At the r2SCAN+rVV10 level, initially bare cubic TaN(100), after adsorbing 10.4 H per nm² (0.77 nm² cell) (remark: a rebuilt layer, which a real surface needn't reach; from a provisional projection; the slab may be too thin; the starting surface has a lower form) shows a ⟨ICOHP⟩ of intact Ta–N back bonds before modification (lifted surface Ta bearing 4 added H) of -2.75 eV and a mean post-modification ICOHP of the unbroken back bonds to nitrogen for a lifted surface tantalum atom bonded to 4 of the added hydrogen atoms of -4.44 eV.